Cl2 F1 Rb1 (No. 8), Br_F center, 1 in 9; vdW-DF-C09 (remark: doubtful: it includes the strain energy of another functional's geometry); ΔE_sub 1.56 eV
Y4IrTe3 (Cmmm), Sc substituting for Y (next to 2 Ir and 4 Te), 1 in 16; optB88-vdW (remark: doubtful: it includes the strain energy of another functional's geometry); ΔE_sub 0.45 eV
NbRu2Pt (P4/mmm), neutral Pt-on-Nb antisite, 32-atom cell, from the pure elements; PET-MAD-S 1.6 (machine-learned potential); E_f 2.53 eV
Eu1 Ge3 Ni1(100) surface (No. 107), 4.3 Å film; DFT (PBEsol); magnetic moment 1.36 μB per atom
SnTiNb2S8, neutral S vacancy (site 7 of 8) in a sheet, 36-atom cell; DFT (PBEsol) (remark: doubtful); workfunction 5.34 eV
Al1 Nb1 Ni1 Ru1 (No. 119); DFT (PBEsol) (remark: without LO-TO splitting); highest Γ-point phonon frequency 340 cm^-1
Al4 As3 In1 P2(100) surface (No. 44), 4.0 Å film; MS2; valence band maximum below the vacuum level 5.29 eV
Bi1 Pt2 Y2 (No. 127); HSE03+SOC; calculated energy gap 0.00 eV
Mo3 Se7 Te1 Ti1 (No. 1), neutral O_i center, 24-atom cell; hybrid DFT (HSE06) (remark: doubtful: the average over energy may be far from the value at the Fermi level itself, and can even change the other way); DOS near EF (about ±0.4 eV) 0.069 states/eV per atom
Al2 B3 Ga3 P8 (No. 16), Ge_Ga center (site 2 of 2), 1 in 6; r²SCAN+D3(BJ); calculated maximum bandgap in the neighbourhood of the Fermi energy 0.875 eV; calculated occupied-unoccupied gap 0.000 eV
CoNi4Cu3 (P3m1), (11-20) surface, 4.9 Å film; EAM (force field); surface energy γ 1.91 J m-2
monoclinic zinc tungstate, Ge_W center, 1 in 4; r²SCAN+rVV10; ΔE_sub 6.53 eV